DFT results

Compound  Case  Functional  Remark  Result
wurtzite GaN with 2.08% Be on the cation sublattice and 2.08% O on the anion sublattice  fully relaxed, single Ga₄₇BeN₄₇O SQS, single domain  hybrid DFT (HSE06)  not checked against measurements  piezoelectric constant e33 0.80 C/m²; piezoelectric constant e31 -0.37 C/m²; piezoelectric constant e15 -0.27 C/m²; piezoelectric constant e31,f of a clamped film -0.56 C/m²
polar Pca2₁ phase of Hf₀.₅Zr₀.₅O₂ with 6.25 cat.% Y and F on 3.12% of anion sites  fully relaxed, one Hf₁₅Zr₁₅Y₂O₆₂F₂ special quasirandom structure (SQS), single-domain, x_1 along the long axis and x_3 along P, with P referenced to fluorite  hybrid DFT (HSE06)  not checked against measurements  piezoelectric constant e33 -1.27 C/m²; piezoelectric constant e31 -1.83 C/m²; piezoelectric constant e32 -1.52 C/m²; piezoelectric constant e15 -0.31 C/m²; piezoelectric constant e24 0.56 C/m²
Ca and Zr co-doped wurtzite AlN (8.33% and 8.33% of cation sites, respectively)  (0001)-oriented film at -1% biaxial strain, single Al₄₀Ca₄Zr₄N₄₈ special quasirandom structure, monodomain  r2SCAN+rVV10  not checked against measurements  piezoelectric constant e33 1.50 C/m²; piezoelectric constant e31 -0.70 C/m²; piezoelectric constant e15 -0.44 C/m²; piezoelectric constant e31,f of a clamped film -1.28 C/m²
Mg and Ge co-doped wurtzite GaN (16.7% and 16.7% of cation sites, respectively)  fully relaxed, single Ga₃₂Mg₈Ge₈N₄₈ SQS, single domain  hybrid DFT (HSE06)  not checked against measurements  piezoelectric constant e33 0.85 C/m²; piezoelectric constant e31 -0.42 C/m²; piezoelectric constant e15 -0.29 C/m²; piezoelectric constant e31,f of a clamped film -0.65 C/m²
polar o-ZrO₂ co-doped on the cation sublattice with Ga (6.25%) and Ta (6.25%)  fully relaxed, one Zr₂₈Ga₂Ta₂O₆₄ special quasirandom structure (SQS), single-domain, x_1 along the long axis and x_3 along P, with P referenced to fluorite  DFT (r2SCAN)  not checked against measurements  piezoelectric constant e33 -1.81 C/m²; piezoelectric constant e31 -2.88 C/m²; piezoelectric constant e32 -2.27 C/m²; piezoelectric constant e15 -0.45 C/m²; piezoelectric constant e24 0.88 C/m²
lutetium-doped wurtzite GaN (33.3% of cation sites)  fully relaxed, single Ga₃₂Lu₁₆N₄₈ SQS, single domain  DFT (LDA)  not checked against measurements  piezoelectric constant e33 1.79 C/m²; piezoelectric constant e31 -0.59 C/m²; piezoelectric constant e15 -0.30 C/m²; piezoelectric constant e31,f of a clamped film -1.58 C/m²
polar orthorhombic (Pca21) ZrO2 with Mg on 9.38% of the cation sites and compensating vacancies on 4.69% of the O sites  stress-free, one quasi-random Zr29Mg3O61 cell, single domain, axis 1 the long one and 3 along the polarization as counted from fluorite  DFT (LDA)  not checked against measurements; a more distorted form of the stress-free polar phase is lower; functionals disagree widely  piezoelectric constant e33 -0.07 C/m²
indium-doped wurtzite Al₀.₈₃Sc₀.₁₇N (16.7% of cation sites)  fully relaxed, single Al₃₂Sc₈In₈N₄₈ SQS, single domain  DFT (LDA)  not checked against measurements  piezoelectric constant e33 1.82 C/m²; piezoelectric constant e31 -0.69 C/m²; piezoelectric constant e15 -0.37 C/m²; piezoelectric constant e31,f of a clamped film -1.52 C/m²
Zn₀.₆₇Mg₀.₃₃O (wurtzite, [V_O] = 4.17% of O sites, uncompensated)  fully relaxed, single Zn₃₂Mg₁₆O₄₆ SQS, single domain  DFT (r2SCAN)  not checked against measurements  piezoelectric constant e33 1.34 C/m²; piezoelectric constant e31 -0.55 C/m²; piezoelectric constant e15 -0.38 C/m²; piezoelectric constant e31,f of a clamped film -1.27 C/m²
polar orthorhombic (Pca21) HfO2 with La on 6.25% of the cation sites and compensating vacancies on 1.56% of the O sites  (111) film at +1% biaxial strain, one quasi-random Hf30La2O63 cell, single domain, axis 1 the long one and 3 along the polarization as counted from fluorite  DFT (LDA)  not checked against measurements  piezoelectric constant e33 -1.40 C/m²; piezoelectric constant e31 -1.53 C/m²; piezoelectric constant e32 -1.46 C/m²; piezoelectric constant e15 -0.22 C/m²; piezoelectric constant e24 0.67 C/m²
polar Pca2₁ ZrO₂ containing Mg on 3.12% of cation sites together with compensating O-site vacancies on 1.56% of O sites  fully relaxed, one Zr₃₁MgO₆₃ special quasirandom structure (SQS), single-domain, x_1 along the long axis and x_3 along P, with P referenced to fluorite  DFT (r2SCAN)  not checked against measurements  piezoelectric constant e33 -1.31 C/m²; piezoelectric constant e31 -1.79 C/m²; piezoelectric constant e32 -1.84 C/m²; piezoelectric constant e15 -0.29 C/m²; piezoelectric constant e24 0.70 C/m²
HfO₂:Ce (Pca2₁, Ce on 6.25% of cation sites)  (111)-oriented film, ε = +2% (biaxial), one Hf₃₀Ce₂O₆₄ special quasirandom structure, monodomain, x1 along the long cell axis, x3 along P referenced to fluorite  r2SCAN+rVV10  not checked against measurements  piezoelectric constant e33 -1.46 C/m²; piezoelectric constant e31 -2.43 C/m²; piezoelectric constant e32 -1.65 C/m²; piezoelectric constant e15 -0.39 C/m²; piezoelectric constant e24 0.63 C/m²